DFT results

crystal & space group & system & theory & WF [eV] \\
\hline
EuUI₆ & C2/c & (110) facet, I termination above Eu & r2SCAN+rVV10 & 5.10 \\